DFT results

B₂NP [P3m1, no. 156] by DFT (PBEsol) (remark: doubtful: the gap is so narrow that the bands may be crossed or inverted) => computed smallest direct gap 0.884 eV
K4ZnP2 [R-3m] by DFT (PBE) => computed smallest direct gap 1.036 eV
layered LiRhO₂ [R3̄m, no. 166] by HSE06@PBE => computed smallest direct gap 3.341 eV
CdHgS₂ [R3m, no. 160] by DFT (PBEsol) (remark: doubtful: the gap is so narrow that the bands may be crossed or inverted) => computed smallest direct gap 0.055 eV
rock-salt ZnO [Fm3̄m, no. 225] by PBE0@PBE => computed smallest direct gap 4.445 eV; vs lab value: ZnO (P63mc): band gap = 3.2 eV (bulk)
alpha-GeTe [R3m, no. 160], under 4 GPa pressure by B3PW91 => computed smallest direct gap 1.103 eV
zinc-blende ZnS, under uniaxial strain of +2% in the [110] direction by DFT (r2SCAN) => computed smallest direct gap 2.623 eV; vs lab value: unstrained ZnS (zinc blende, F-43m): band gap = 3.68 eV (direct, bulk)
rock-salt CaSe [Fm-3m], -1% biaxial strain in the (001) plane by GW (G0W0@PBEsol) => computed smallest direct gap 4.500 eV; vs lab value: unstrained CaSe (NaCl structure, Fm-3m): smallest direct gap = 4.9 eV (2 K, at X)